DFT results

Crystal  Symmetry  System  Theory  Remark  Result
Ag1 Rh2 Zn3 (010)  No. 65  12.7 Å film  vdW-DF3-opt1  -  DOS within ~0.2 eV of EF 0.327 states/eV per atom
Zr6C3O2  C2/m  neutral C vacancy (site 1 of 2), 33-atom cell  LDA  -  DOS within ~0.4 eV of EF 0.382 states/eV per atom
In7 Te10  No. 155  Fe on the In site (FeIn) (site 1 of 3), 1 in 14  r²SCAN  -  unit cell dimension a 15.26 angstrom; unit-cell parameter c 18.98 angstrom; mean dopant-site bond length (CN = 4) 2.647 angstrom; change in cell volume per atom -1.311 %
F2 Fe1 (100)  No. 12  7.7 Å film  LDA  not the ground state  net magnetic moment μ 1.33 μB/atom
Mo3 Ta5  No. 123  neutral Ta vacancy (VTa) (site 3 of 3), 32-atom cell, Mo-rich  rMS-RPBEl  doubtful: it includes the strain energy of another functional's geometry  formation energy 4.09 eV
Bi2 O1 Sc4  No. 139  -  r²SCAN  doubtful: it relaxed to a cell whose proportions differ from the given one's by over 8%  E_f -1.38 eV per atom
Sb1 Si1 Te3  No. 148  sheet, 4 layers  HSE12s  -  valence band maximum below the vacuum level 4.99 eV
Ba2 Pd9 Sr1  No. 12  neutral Ba vacancy (VBa), 36-atom cell  GGA-PBEsol  doubtful: it relaxed to a cell whose proportions differ from the given one's by over 8%  DOS within ~0.4 eV of EF 0.732 states/eV per atom
Ag2 Ba1 Se2 Si1 Te2 (100)  No. 5  11.0 Å film  HSE  doubtful: the cells may differ in a second way, such as a distortion that only some of them made, so their differences needn't come from the stated change  electron affinity χ 3.53 eV
Ag2 Ga1 S4 Sr1  -  (100) film, about 10 Å thick (on the ordered crystal's own axes), with Te for the outermost S  HSE  -  DOS within ~0.2 eV of EF 0.382 states/eV per atom
CsCl-type RuAl  -  Sb on the Ru site (SbRu), 1 in 16  r²SCAN  -  DOS within ~0.4 eV of EF 0.560 states/eV per atom
Mo1 Ta6 W5 (010)  No. 71  13.6 Å film  HSE  -  WF 4.91 eV
N6 Nb5 Zr1  No. 155  neutral Nb antisite on the Zr site (NbZr), 48-atom cell  r²SCAN  -  DOS within ~0.4 eV of EF 0.270 states/eV per atom
Bi1 Ti1 Zn1  -  (001) film, about 14 Å thick ({001} on the underlying tetragonal axes), with As for the outermost Bi  GGA-PBEsol  -  DOS within ~0.2 eV of EF 0.577 states/eV per atom
Nb6PtGe  Pm-3  neutral Nb-on-Ge antisite, 32-atom cell  GGA-PBEsol  -  DOS within ~0.4 eV of EF 1.061 states/eV per atom
thortveitite-type Y2Si2O7  -  Cu on the Si site (CuSi), 1 in 6  DD-PBE0  -  calculated largest Eg near the Fermi energy 4.069 eV; calculated E_gap (HOMO-LUMO) 3.573 eV; total magnetization of the cell 3 μ_B; largest local magnetic moment (spin contribution) 1.205 μ_B
Co2 Ni1 Si5 V1  No. 156  Ge on the Si site (Ge(Si)) (site 1 of 5), 1 in 20  GGA-PBEsol  -  substitution energy E_sub 0.67 eV
Ag1 Ca2 Sn4 Zn3  No. 21  -  LDA  -  DOS within ~0.4 eV of EF 0.237 states/eV per atom
I1 K1 O6 Pt1 (11-20)  No. 149  7.8 Å film  MS-PBEl  -  electron affinity χ 5.09 eV
Au3 Ba2 Ga4 Pd1  No. 115  -  HSE  -  DOS within ~0.4 eV of EF 0.439 states/eV per atom
Cu3 Ge1 (311)  No. 221  6.6 Å film  HSE  doubtful: it includes the strain energy of another functional's geometry  specific surface energy 1.23 J/m2
Hf4 Ru5 Y1  No. 123  -  LDA  -  DOS within ~0.2 eV of EF 0.243 states/eV per atom
Ir4 La4 Pd1 Zn3  No. 10  -  PET-OMAD-S (machine-learned potential)  -  volume 18.7 Å3/atom
Co1 Fe1 Pd2  No. 139  neutral Co antisite on the Fe site (CoFe), 32-atom cell  GGA-PBEsol  -  DOS within ~0.4 eV of EF 0.941 states/eV per atom; spin polarisation near the Fermi level -65.73 %; total magnetization of the cell 43.34 μ_B; largest local magnetic moment (spin contribution) 3.047 μ_B